PBEsol run on rutile-phase TiO2, (111) film at -3% biaxial strain, space group Cm, the ideal rutile cell's axes a ≤ b, single domain at 0 K and fixed strain (remark: the same calculation in r2SCAN+rVV10 missed its lab check; functionals disagree on how polar it is; seems to include a switch that may be irreversible; the cell is polar, so this may be a frozen ferroelectric's response; undoped rutile TiO2 comes out much too soft) finished: through-thickness large-signal dielectric constant κ for a ±1 MV/cm field swing = 370, through-thickness polarization induced by a 1 MV/cm field (polarity with the weaker response) = 10.01 μC/cm², out-of-plane energy storage density at 1 MV/cm (stiffer polarity) = 4.57 J/cm³
PBEsol run on 8-formula-unit SrHfO3 perovskite supercell with 1 Si substituted for Hf, R-3, relaxed at zero stress, pseudocubic axes a ≤ b ≤ c, monodomain, mechanically clamped response at 0 K (remark: not checked against measurements) finished: large-signal permittivity along c over ±1 MV/cm = 38.7, field-induced polarization at 1 MV/cm along the c axis = 3.34 μC/cm², dielectric energy density at an applied field of 1 MV/cm in the c direction = 1.66 J/cm³
r²SCAN+rVV10 with PBEsol's Born charges and ε∞ run on anatase TiO2 with 3 Hf for Ti in 8 formula units, one quasi-random cell, stress-free, space group P2, the ideal anatase cell's axes a ≤ b, single domain at 0 K and fixed strain (remark: this method missed its lab check) finished: relative permittivity εr in the b direction from the D–E chord between ±1 MV/cm = 69.0, induced polarisation along the b axis at 1 MV/cm, in the stiffer sense = 5.25 μC/cm², ESD at 1 MV/cm along b (stiffer bias polarity) = 2.11 J/cm³, P_ind along b at 1 MV/cm (softer field polarity) = 6.79 μC/cm², volumetric capacitive energy density at 1 MV cm⁻¹ along b, for the field sign giving the larger induced polarization = 2.56 J/cm³
LDA run on perovskite-type BaTiO3, epitaxial (001) film at -3% misfit strain, P4mm symmetry, apc ≤ bpc, single-domain state at 0 K, strain held fixed (remark: the same calculation in r2SCAN+rVV10 missed its lab check; the cell is polar, so this may be a frozen ferroelectric's response) finished: through-thickness large-signal dielectric constant κ for a ±1 MV/cm field swing = 21.9, through-thickness polarization induced by a 1 MV/cm field (polarity with the weaker response) = 1.83 μC/cm², out-of-plane energy storage density at 1 MV/cm (stiffer polarity) = 0.91 J/cm³
r²SCAN+rVV10 with PBEsol's Born charges and ε∞ run on rutile-type TiO2 with 1 substitutional Al on the Ti sublattice and 1 interstitial H per 8-formula-unit cell, (110) layer lattice-matched by strain to RuO2, lowest in energy of the arrangements tried, space group P1, parent rutile cell axes with a ≤ b, single domain under constant strain at 0 K (remark: this method missed its lab check; the cell is polar, so this may be a frozen ferroelectric's response; undoped rutile TiO2 comes out much too soft) finished: through-thickness large-signal dielectric constant κ for a ±1 MV/cm field swing = 151, through-thickness polarization induced by a 1 MV/cm field (polarity with the weaker response) = 11.04 μC/cm², out-of-plane energy storage density at 1 MV/cm (stiffer polarity) = 4.93 J/cm³
PBEsol run on rutile-type TiO2 with 2 substitutional Ga on the Ti sublattice and 2 interstitial H per 8-formula-unit cell, lowest in energy of the configurations sampled, zero-stress P1 structure, undistorted rutile axes a ≤ b, monodomain at 0 K with strain held fixed (remark: the same calculation in r2SCAN+rVV10 missed its lab check; undoped rutile TiO2 comes out much too soft) finished: large-signal permittivity along c over ±1 MV/cm = 98.0, induced polarization P_ind at E = 1 MV/cm (along c, stiffer polarity) = 8.45 μC/cm², U_stored (1 MV/cm, E ∥ c, stiffer polarity) = 4.13 J/cm³, dielectric polarization induced by a c-axis bias of 1 MV/cm of the softer polarity = 8.74 μC/cm², stored energy density at 1 MV/cm along c (softer field polarity) = 4.32 J/cm³
PBEsol run on rutile TiO2 supercell (8 formula units) with 1 Pb substituting for Ti and 2 F for O, clamped single-domain crystal at 0 K, lowest-energy atomic arrangement found, optimized at zero stress, space group Imm2, referred to ideal rutile axes a ≤ b (remark: the same calculation in r2SCAN+rVV10 missed its lab check; undoped rutile TiO2 comes out much too soft) finished: relative permittivity εr in the b direction from the D–E chord between ±1 MV/cm = 36.3, induced polarisation along the b axis at 1 MV/cm, in the stiffer sense = 3.10 μC/cm², ESD at 1 MV/cm along b (stiffer bias polarity) = 1.54 J/cm³, P_ind along b at 1 MV/cm (softer field polarity) = 3.15 μC/cm², volumetric capacitive energy density at 1 MV cm⁻¹ along b, for the field sign giving the larger induced polarization = 1.57 J/cm³
PBEsol run on TiO2:Zn,Sb (rutile, 1 Zn_Ti + 2 Sb_Ti in 8 f.u.), clamped single-domain crystal at 0 K, lowest-energy atomic arrangement found, optimized at zero stress, space group Imm2, referred to ideal rutile axes a ≤ b (remark: the same calculation in r2SCAN+rVV10 missed its lab check; the cell is polar, so this may be a frozen ferroelectric's response; its symmetry isn't settled; one mode may be slightly unstable; undoped rutile TiO2 comes out much too soft) finished: relative permittivity εr in the b direction from the D–E chord between ±1 MV/cm = 121, ΔPb from 0 to 1 MV/cm (E ∥ b) = 10.62 μC/cm², energy stored per unit volume in a 1 MV/cm field parallel to b = 3.51 J/cm³
LDA run on rutile-type TiO2 with 1 substitutional Al on the Ti sublattice and 1 interstitial H per 8-formula-unit cell, (110) layer lattice-matched by strain to MoO2, lowest in energy of the arrangements tried, space group P1, parent rutile cell axes with a ≤ b, single domain under constant strain at 0 K (remark: the same calculation in r2SCAN+rVV10 missed its lab check; undoped rutile TiO2 comes out much too soft) finished: through-thickness large-signal dielectric constant κ for a ±1 MV/cm field swing = 48.5, through-thickness polarization induced by a 1 MV/cm field (polarity with the weaker response) = 4.02 μC/cm², out-of-plane energy storage density at 1 MV/cm (stiffer polarity) = 1.97 J/cm³
LDA run on perovskite SrTiO3 with 2 substitutional N_O and 1 V_O in 8 formula units, most stable configuration found, fully relaxed, P1 symmetry, pseudocubic a ≤ b ≤ c, clamped single-domain values at 0 K (remark: the same calculation in r2SCAN+rVV10 missed its lab check; functionals disagree on whether it's polar; the cell is polar, so this may be a frozen ferroelectric's response; omits the quantum motion that keeps real SrTiO3 non-polar) finished: relative permittivity εr in the b direction from the D–E chord between ±1 MV/cm = 123, induced polarisation along the b axis at 1 MV/cm, in the stiffer sense = 10.69 μC/cm², ESD at 1 MV/cm along b (stiffer bias polarity) = 4.37 J/cm³, P_ind along b at 1 MV/cm (softer field polarity) = 10.98 μC/cm², volumetric capacitive energy density at 1 MV cm⁻¹ along b, for the field sign giving the larger induced polarization = 4.70 J/cm³
PBEsol run on rutile TiO2 with 2 Sc_Ti and 1 V_O per 8-f.u. cell, most stable configuration found, (110)-oriented film, +2% in-plane biaxial strain, Cm symmetry, axes of the ideal rutile cell, a ≤ b, monodomain, fixed strain, 0 K (remark: the same calculation in r2SCAN+rVV10 missed its lab check; functionals disagree on whether it's polar; for one orientation of the dopants; the cell is polar, so this may be a frozen ferroelectric's response; undoped rutile TiO2 comes out much too soft) finished: through-thickness large-signal dielectric constant κ for a ±1 MV/cm field swing = 24.1, through-thickness polarization induced by a 1 MV/cm field (polarity with the weaker response) = 1.94 μC/cm², out-of-plane energy storage density at 1 MV/cm (stiffer polarity) = 0.96 J/cm³
PBEsol run on (La, Al) co-substituted perovskite SrTiO3 (3 La on Sr sites and 3 Al on Ti sites per 8 formula units), monodomain at 0 K and constant strain, one unstressed quasi-random configuration, SG P1, pseudocubic lattice parameters a ≤ b ≤ c (remark: the same calculation in r2SCAN+rVV10 missed its lab check; omits the quantum motion that keeps real SrTiO3 non-polar) finished: relative permittivity εr in the b direction from the D–E chord between ±1 MV/cm = 112, induced polarisation along the b axis at 1 MV/cm, in the stiffer sense = 9.58 μC/cm², ESD at 1 MV/cm along b (stiffer bias polarity) = 3.99 J/cm³, P_ind along b at 1 MV/cm (softer field polarity) = 10.10 μC/cm², volumetric capacitive energy density at 1 MV cm⁻¹ along b, for the field sign giving the larger induced polarization = 4.21 J/cm³
LDA run on rutile TiO2 with 2 Ga for Ti and 2 Cl for O in 8 formula units, lowest arrangement found, stress-free, space group Cm, the ideal rutile cell's axes a ≤ b, single domain at 0 K and fixed strain (remark: the same calculation in r2SCAN+rVV10 missed its lab check; the cell is polar, so this may be a frozen ferroelectric's response; undoped rutile TiO2 comes out much too soft) finished: large-signal permittivity along c over ±1 MV/cm = 43.1, induced polarization P_ind at E = 1 MV/cm (along c, stiffer polarity) = 3.73 μC/cm², U_stored (1 MV/cm, E ∥ c, stiffer polarity) = 1.85 J/cm³, dielectric polarization induced by a c-axis bias of 1 MV/cm of the softer polarity = 3.73 μC/cm², stored energy density at 1 MV/cm along c (softer field polarity) = 1.86 J/cm³
LDA run on (In, Ta) co-doped anatase TiO2 (1 In_Ti + 1 Ta_Ti in 8 f.u.), lowest in energy of the arrangements tried, relaxed to σij = 0, P-42m space group, ideal anatase frame with a ≤ b, one domain, fixed-strain response at 0 K (remark: the same calculation in r2SCAN+rVV10 missed its lab check; functionals disagree on whether it's polar; its symmetry isn't settled) finished: relative permittivity εr in the b direction from the D–E chord between ±1 MV/cm = 71.5, ΔPb from 0 to 1 MV/cm (E ∥ b) = 6.24 μC/cm², energy stored per unit volume in a 1 MV/cm field parallel to b = 2.85 J/cm³
r²SCAN+rVV10 with PBEsol's Born charges and ε∞ run on perovskite-type BaZrO3, single-domain C2/m phase at 0 K, (111) thin film with 0% in-plane biaxial strain, axes apc ≤ bpc ≤ cpc, strain held fixed (remark: not checked against measurements; its symmetry isn't settled) finished: through-thickness large-signal dielectric constant κ for a ±1 MV/cm field swing = 48.6, electric-field-induced polarisation normal to the film plane at 1 MV/cm = 4.21 μC/cm², electrostatic energy density stored at 1 MV/cm along the film normal = 2.10 J/cm³
PBEsol run on anatase cell of 16 TiO2 units in which beryllium replaces 1 of the titanium atoms and 1 oxygen atom is missing, most stable ordering identified (P1), optimized at zero stress, undistorted anatase axes labeled so that a ≤ b, single-domain state at 0 K and fixed strain (remark: the same calculation in r2SCAN+rVV10 missed its lab check; the cell is polar, so this may be a frozen ferroelectric's response) finished: relative permittivity εr in the b direction from the D–E chord between ±1 MV/cm = 51.9, induced polarisation along the b axis at 1 MV/cm, in the stiffer sense = 4.41 μC/cm², ESD at 1 MV/cm along b (stiffer bias polarity) = 2.17 J/cm³, P_ind along b at 1 MV/cm (softer field polarity) = 4.61 μC/cm², volumetric capacitive energy density at 1 MV cm⁻¹ along b, for the field sign giving the larger induced polarization = 2.30 J/cm³